Computed values

formula; symmetry; system; method; result
walstromite (BaCa2Si3O9); -; at 600 K; r2SCAN meta-GGA; "κ_lat (a axis) 1.7 W m-1 K-1; lattice thermal conductivity along the b axis 1.4 W m-1 K-1; κ_L along c 1.4 W m-1 K-1"
L10 iron platinum; P4/mmm; -; r2SCAN meta-GGA; "α_V/3 at room temperature 11.6 ppm/°C; mean α_L (300–1000 K) 12.1 ppm/°C; coefficient of thermal expansion at room temperature in the full quasiharmonic approximation 12.8 ppm/°C; electronic component α_e of the coefficient of thermal expansion 0.1 ppm/°C; Grüneisen parameter γ at room temperature 2.57; thermal pressure coefficient at room temperature 7.4 MPa/K"
hexagonal HoCuGe; P63/mmc; -; HSE06 hybrid DFT; "intrinsic carrier density at room temperature 8.9e+20 cm⁻³; intrinsic carrier density at 600 K 9.4e+20 cm⁻³; intrinsic carrier density at 900 K 1e+21 cm⁻³"
Cu2HgO4; I41/amd; -; r2SCAN meta-GGA; c_V(298 K) 0.342 J/(g K)